- CeRuPN [P4/nmm, No. 129]: r2SCAN meta-GGA net moment 0.00 μB per atom
- LiTlSe [Pnma, No. 62]: HSE06 hybrid DFT net moment 0.00 μB per atom
- Sc$_3$ZrN$_4$ [Pm-3m, No. 221]: r2SCAN meta-GGA net moment 0.00 μB per atom
- Ac$_3$Cu$_2$Se$_2$ [R-3m, No. 166]: r2SCAN meta-GGA net moment 0.00 μB per atom